{"compound": "tetragonal AlCo₆Ge", "space_group": "P4/mmm, tetragonal", "method": "DFT (r2SCAN)", "G-modulus [GPa]": 96, "Young's modulus (Y) [GPa]": 248}
{"compound": "orthorhombic AuBaGe₃Sr", "space_group": "Fmmm, orthorhombic", "method": "DFT (r2SCAN)", "G-modulus [GPa]": 37, "Young's modulus (Y) [GPa]": 92}
{"compound": "orthorhombic CdCsInTe₃", "space_group": "Cmcm, orthorhombic", "method": "DFT (r2SCAN)", "G-modulus [GPa]": 10, "Young's modulus (Y) [GPa]": 26}
{"compound": "TmTa2Fe9", "space_group": "R-3m", "method": "DFT (r2SCAN)", "G-modulus [GPa]": 97, "Young's modulus (Y) [GPa]": 245}
{"compound": "tetragonal BePd₂", "space_group": "I4/mmm, tetragonal", "method": "DFT (r2SCAN)", "G-modulus [GPa]": 70, "Young's modulus (Y) [GPa]": 187}
{"compound": "tetragonal Fe₄Si₇Ti₄", "space_group": "I4/mmm, tetragonal", "method": "DFT (r2SCAN)", "G-modulus [GPa]": 121, "Young's modulus (Y) [GPa]": 293}
{"compound": "trigonal Br₂ClRb₃", "space_group": "P3̄m1, trigonal", "method": "r2SCAN+rVV10", "G-modulus [GPa]": 12, "Young's modulus (Y) [GPa]": 30}
{"compound": "monoclinic Cd(C₄H₄N₂)(SCN)₂", "space_group": "P2₁/m, monoclinic", "method": "r2SCAN+D4", "G-modulus [GPa]": 6, "Young's modulus (Y) [GPa]": 15}
{"compound": "hexagonal Os₃W", "space_group": "P6₃/mmc, hexagonal", "method": "r2SCAN+rVV10", "G-modulus [GPa]": 240, "Young's modulus (Y) [GPa]": 601}
{"compound": "orthorhombic CaZn₂", "space_group": "Imma, orthorhombic", "method": "r2SCAN+rVV10", "G-modulus [GPa]": 29, "Young's modulus (Y) [GPa]": 72}
{"compound": "tetragonal I₄K₁₀O₃", "space_group": "I4/mmm, tetragonal", "method": "DFT (r2SCAN)", "G-modulus [GPa]": 11, "Young's modulus (Y) [GPa]": 27}
{"compound": "inverse perovskite AlCSc₃", "method": "DFT (r2SCAN)", "G-modulus [GPa]": 90, "Young's modulus (Y) [GPa]": 211}
{"compound": "orthorhombic InZn₂Zr₂", "space_group": "Cmmm, orthorhombic", "method": "DFT (r2SCAN)", "G-modulus [GPa]": 66, "Young's modulus (Y) [GPa]": 164}
{"compound": "monoclinic Ni₁₅O₄₈OsSr₁₆", "space_group": "Cm, monoclinic", "method": "r2SCAN+U", "G-modulus [GPa]": 48, "Young's modulus (Y) [GPa]": 122}
{"compound": "triclinic Cu₃MnP₁₂Si₈", "space_group": "P1, triclinic", "method": "DFT (r2SCAN)", "G-modulus [GPa]": 49, "Young's modulus (Y) [GPa]": 126}
{"compound": "monoclinic Cl₁₁CsHg₅", "space_group": "C2/m, monoclinic", "method": "r2SCAN+rVV10", "G-modulus [GPa]": 8, "Young's modulus (Y) [GPa]": 21}